crystal & case & theory & remark & Arrhenius desorption activation energy of the intact molecule at 250 °C [eV] & log10 of the first-order rate constant for molecular desorption in s⁻¹ at 150 °C & log10 of the first-order rate constant for molecular desorption in s⁻¹ at 250 °C & log10 of the first-order rate constant for molecular desorption in s⁻¹ at 350 °C & log10 of the first-order rate constant for molecular desorption in s⁻¹ at 450 °C \\
\hline
a-HfO$_2$ with an OH site density of 6.7 sites/nm² & GaCl3 adsorbed, A = 1.19 nm² per cell & transition-state theory on HSE06-D3(BJ)//r2SCAN+rVV10 & not checked against measurements; includes a surface proton's move; one patch of a glass that a learned potential made & 2.44 & -11.8 & -6.2 & -2.5 & 0.3 \\